According to PBEsol ΔSCF on r2SCAN+rVV10 geometries, a surface Hf atom (bonded to 4 O and 4 F; 2.4 Å below the adsorbate-free surface's top heavy atom; one of 3 alike) beside intact adsorbed Sn(NMe2)4 on fluorinated monoclinic HfO2(-111) surface (18.3 F/nm²) (adsorbed at an areal density of 0.76/nm²) (remark: its lab check passed, but had no case like this; the surface is metastable, as it has a lower form; a bond of the surface opens; less sure for a transition metal in a compound) has a Hf 4f7/2 BE shift from the substrate signal of 0.77 eV.